First-principles data

According to rev-vdW-DF2, Ru(Me-amd)2(CO)2 adsorbed on Ru(0001) precovered with 10.1 H per nm² (1.59 nm² cell, Me-amd: N,N'-dimethylacetamidinate) (remark: this method missed its lab check on clean surfaces; the search may have missed a lower arrangement of the layer) has an adsorption energy, with more negative values meaning stronger binding of -3.63 eV and a change in E_ads with respect to the pristine surface (positive = less strongly bound) of 1.09 eV.

At the hybrid DFT (HSE06) level, Ge on Zr's site next to Sr on Zr's site in monoclinic ZrO2 (P21/c) (charge -1, spin 1/2, about C1 symmetry, nucleus: Sr with 7 O at 2.29 to 2.57 Å, part of the defect, 4.45 Å from the atom with the most spin) (remark: this charge is never the stable one) shows a net spin within the atom's Voronoi cell of 0.007 electrons, a s-orbital spin population in the atom's PAW sphere of 0.003 electrons, a spin-up minus spin-down p occupation in the atom's PAW sphere of 0.004 electrons, a N_d↑ − N_d↓ in the atom's PAW sphere of 0.003 electrons and a f-orbital spin population in the atom's PAW sphere of 0.001 electrons.

According to r2SCAN on HSE06 geometries, a Co–Ga defect pair (Co_i–Ga_Si) in c-Si (charge 0, spin 1, about C3v symmetry, nucleus: Si with 4 Si at 2.35 to 2.36 Å, 4.52 Å from the atom with the most spin, mean of 3 alike) (remark: the isotropic part lacks core polarization) has a ²⁹Si a_iso of -4.37 MHz and an anisotropic ²⁹Si hyperfine constant b (A∥ = a + 2b) of -0.58 MHz.

At the DD-r2SCAN level, a vacancy–Ca defect pair (v_N–Ca_Ga) in wurtzite GaN (ground-state configuration in each charge state) (remark: not checked against measurements) shows a (2+/+) CTL above the VBM of 0.97 eV, a pressure coefficient of ε(+2/+1) − E_V of -21 meV/GPa and a pressure coefficient of E_C − ε(+2/+1) of 59 meV/GPa.

At the DFT (LDA) level, zinc blende Al0.67Sc0.33N with As on 2.08% of the anion sites (stress-free, one quasi-random Al32Sc16N47As cell) (remark: not checked against measurements) shows an energy relative to the wurtzite-type (B4) structure of 106.2 meV per formula unit.

At the PBEsol on HSE06 geometries level, a S–Li defect pair (S_N–Li_Al) in wurtzite AlN (No. 186) (charge 0, spin 1/2, about Cs symmetry, nucleus: N with 4 Al at 1.89 to 1.90 Å, 2.87 Å from the atom with the most spin, mean of 2 alike) shows a ¹⁴N isotropic hyperfine coupling constant of 2.65 MHz, a ¹⁴N anisotropic hyperfine constant b (A∥ = a + 2b) of 3.02 MHz, a ¹⁴N nuclear quadrupole coupling constant of 0.28 MHz and a net spin within the atom's Voronoi cell of 0.057 electrons.

At the PBEsol on HSE06 geometries level, a H–La defect pair (H_i–La_Hf) in HfO2 (No. 29) (charge -1, spin 1/2, about C1 symmetry, nucleus: O with 2 Hf at 2.00 to 2.03 Å and 1 La at 2.40 Å, 2.47 Å from the atom with the most spin) (remark: this charge is never the stable one; the electron may be partly the host's own) shows a Fermi contact hyperfine coupling a_iso of ¹⁷O of -6.25 MHz, an axial component of the ¹⁷O hyperfine tensor, (A∥ − A_iso)/2 of -6.09 MHz, a ¹⁷O quadrupole coupling constant of 0.88 MHz and a net spin within the atom's Voronoi cell of 0.041 electrons.

According to r2SCAN+rVV10 + transition-state theory with a kT/h prefactor, V_O near the interface of amorphous Al2O3 deposited on monolayer MoS2 (1.5 Å into the amorphous Al2O3 from interface 1, total charge +2, reaction: H in the O vacancy + H on a nearby anion → the vacancy + H2) (remark: one path at one site in one model; may include a change elsewhere in the stack; the products have a lower arrangement; not checked against measurements) has a common logarithm of the zero-point-corrected back-reaction rate in s⁻¹ at 125 °C of 4.2 and a common logarithm of the zero-point-corrected back-reaction rate in s⁻¹ at 400 °C of 8.0.